DFT results

Crystal & System & Method & Remark & log10 K$_{assoc}$ at T = 25 °C \\
\hline
formation of [Sn(C$_3$H$_4$N$_2$)(H$_2$O)$_3$]²⁺ from [Sn(H$_2$O)$_5$]²⁺ and C$_3$H$_4$N$_2$ with release of 2 H$_2$O in aqueous solution & ligand, in any protonation state: imidazole & r2SCAN-D4/SMD//B3LYP-D4 with no outer waters & the same calculation in ωB97M-V/SMD missed its lab check; the method's mean absolute error on like measurements is 8.8 log units & 4.6 \\